First-principles data

With G0W0@ωB97X-D3(BJ)//ωB97X-D3(BJ), we obtain for gaseous CHFI2 (name: fluorodiiodomethane) a binding energy of occupied level 7 counted down from the HOMO, degenerate levels counted once of 16.9 eV and a binding energy of occupied level 8 counted down from the HOMO, degenerate levels counted once of 18.4 eV.
Calculations on gaseous NbCl5(NHMe2) (name: pentachloro(dimethylamine)niobium) with G0W0@ωB97X-D3(BJ)//ωB97X-D3(BJ) (remark: not checked against measurements) yield a binding energy of occupied level 7 counted down from the HOMO, degenerate levels counted once of 13.4 eV, a binding energy of occupied level 8 counted down from the HOMO, degenerate levels counted once of 13.9 eV, a binding energy of occupied level 9 counted down from the HOMO, degenerate levels counted once of 14.0 eV, a binding energy of occupied level 10 counted down from the HOMO, degenerate levels counted once of 14.1 eV, a binding energy of occupied level 11 counted down from the HOMO, degenerate levels counted once of 14.4 eV and a binding energy of occupied level 12 counted down from the HOMO, degenerate levels counted once of 15.0 eV.